{"formula": "Hf2ZrV2Se10", "sg": "C2/m", "case": "P substituting for Se (next to 2 Hf and 1 V), 5% P", "xc": "r²SCAN", "largest spin moment on one atom [μB]": 1.481}
{"formula": "Nb2SSe3", "sg": "P-6m2", "case": "neutral N interstitial, 36-atom cell", "xc": "rVV10", "density of states within about 0.4 eV of the Fermi level [states/eV per atom]": 0.633}
{"formula": "(0001)-oriented rhombohedral Au2CuZn4 surface", "sg": "R-3m", "case": "13.6 Å slab", "xc": "OFR2", "calculated band gap [eV]": 0.00}
{"formula": "tetragonal LaBiO4", "sg": "I41/a", "xc": "r²SCAN", "volume [Å³ per atom]": 15.0}
{"formula": "Ba2Pt3Zn6", "sg": "P-62m", "case": "(10-10) surface, 20.3 Å film", "xc": "HSE", "work function [eV]": 2.77}
{"formula": "BaIn4Sb2", "sg": "C2/m", "case": "(010) surface, 10.2 Å film", "xc": "r²SCAN", "remark": "doubtful: it includes the strain energy of another functional's geometry", "surface energy [J/m²]": 0.34}
{"formula": "1T-HfTe2", "case": "isolated sheet, 3 monolayers", "xc": "rev-vdW-DF2", "density of states within about 0.2 eV of the Fermi level [states/eV per atom]": 0.269}
{"formula": "tetragonal Cr2InTe4", "sg": "I41/amd", "case": "Ni at the Cr position (Ni(Cr)), 1 out of 8", "xc": "GGA-PBEsol", "remark": "doubtful", "substitution energy [eV]": -0.02}